{"compound": "hexagonal CuRh3", "space_group": "#187", "method": "GGA-PBEsol", "bulk modulus K [GPa]": 254}
{"compound": "SrAgAl6", "space_group": "P4/mmm", "method": "GGA-PBEsol", "bulk modulus K [GPa]": 66}
{"compound": "hexagonal Mn3Nb2Si", "space_group": "#194", "method": "PET-OMat-S (machine-learned potential)", "bulk modulus K [GPa]": 176}
{"compound": "monoclinic Al2Pd8Sb", "space_group": "#12", "method": "GGA-PBEsol", "bulk modulus K [GPa]": 166}
{"compound": "orthorhombic Co10VTa5", "space_group": "#71", "method": "PET-OMat-S (machine-learned potential)", "bulk modulus K [GPa]": 225}
{"compound": "orthorhombic CuAsTe3", "space_group": "#36", "method": "MACE-MPA-0 (machine-learned potential)", "remark": "doubtful: the cell is unstable against strain in DFT", "bulk modulus K [GPa]": 45}
{"compound": "rhombohedral BiCsSTe", "space_group": "#160", "method": "PET-OMat-S (machine-learned potential)", "bulk modulus K [GPa]": 28}
{"compound": "tetragonal InAu2Hf2", "space_group": "#136", "method": "r2SCAN meta-GGA", "bulk modulus K [GPa]": 146}